[Zr(NH3)(OH)2(H2O)5]²⁺(aq), eight-coordinate dodecahedral, singlet spin state by ωB97M-V/SMD//B3LYP-D4 with no outer waters -> Wiberg bond index between Zr and coordinated ammonia 0.40, WBI_min(Zr–OH) 0.85, maximum zirconium–hydroxide bond order (Wiberg) 0.87, smallest WBI between Zr and a coordinated water molecule 0.27, greatest Zr–O_w Wiberg index among the water ligands 0.33